L12 Rh₃Ta [Pm-3m, No. 221] by PBE => density of states within about 0.2 eV of the Fermi level 0.560 states/eV per atom, mean Fermi velocity 5.094 10⁵ m/s, shear modulus (Hill average) 152.9 GPa, Young's modulus (Hill average) 384.5 GPa, elastic constant C11 412.8 GPa, elastic constant C12 189.3 GPa
Nb₂TiSi₆ [C222, No. 21] by LDA => density of states within about 0.2 eV of the Fermi level 0.251 states/eV per atom
YNbSe6, sheet by PBEsol => density of states within about 0.2 eV of the Fermi level 0.262 states/eV per atom
Sn₈AuNi [C222, No. 21], +2% biaxial strain parallel to (001) by optB88-vdW => density of states within about 0.2 eV of the Fermi level 0.430 states/eV per atom
Co2RuNi [P-6m2] by PBEsol (remark: not the ground state) => density of states within about 0.2 eV of the Fermi level 1.371 states/eV per atom, mean Fermi velocity 2.567 10⁵ m/s, spin polarisation near the Fermi level -46.02 %, largest spin moment on one atom 1.463 μB
AlTi₄Si₃ [Pm, No. 6], -1.6% biaxial strain parallel to (010) by PBEsol => density of states within about 0.2 eV of the Fermi level 0.517 states/eV per atom, energy relative to the unstrained cell 6.575 meV/atom, mean in-plane stress, positive in tension -4.317 GPa
Co₃PtGe₂Si₂ [Pm, No. 6], at 3 gigapascals by rev-vdW-DF2 (remark: doubtful: the average over energy may be far from the value at the Fermi level itself, and can even change the other way) => density of states within about 0.2 eV of the Fermi level 0.451 states/eV per atom
B2 RhTi [Pm-3m, No. 221] by LDA => density of states within about 0.2 eV of the Fermi level 1.402 states/eV per atom
hexagonal Ni₂Si by PBE (remark: doubtful: the average over energy may be far from the value at the Fermi level itself, and can even change the other way) => density of states within about 0.2 eV of the Fermi level 0.555 states/eV per atom
Mg2GeZnO4 [P4/mmm] by r2SCAN+rVV10 => density of states within about 0.2 eV of the Fermi level 0.052 states/eV per atom
ilmenite-type BiAgO₃ by PBEsol (remark: doubtful) => density of states within about 0.2 eV of the Fermi level 0.245 states/eV per atom
ThCr2Si2-type Ir₂YSi₂ by WC => density of states within about 0.2 eV of the Fermi level 0.337 states/eV per atom
Ag [Im-3m, No. 229] by r²SCAN (remark: doubtful) => density of states within about 0.2 eV of the Fermi level 0.275 states/eV per atom
ordered Ta₀.₅Nb₀.₅C [P-6m2, No. 187] by PBEsol => density of states within about 0.2 eV of the Fermi level 0.450 states/eV per atom, mean Fermi velocity 5.889 10⁵ m/s
Ba3Sn3SiGe2 [R32] by SCAN => density of states within about 0.2 eV of the Fermi level 0.441 states/eV per atom
ordered PdGe₀.₅Si₀.₅ [Pmc2₁, No. 26], [001]–[100] shear strain: +3.6% by PBE+SOC => density of states within about 0.2 eV of the Fermi level 0.283 states/eV per atom